Calculated properties

Calculations on Ga2BAs3 (Imm2) with DFT (PBE) yield an effective mass of electrons of 0.25 mₑ.

Calculations on ordered Ga0.5Al0.5Sb (No. 156) (under biaxial strain of -1.5% in the (10-10) plane) with DFT (PBEsol) yield an E_strained − E_unstrained of 4.440 meV per atom and a mean in-plane normal stress in the tension-positive convention of -1.668 GPa.